Calculated properties

SiMoN2H4 (Amm2), atomically thin sheet, thickness 1 layer by PET-OMAD-S (machine-learned potential) (remark: doubtful: it includes the strain energy of another functional's geometry) -> heat of formation 0.05 eV per atom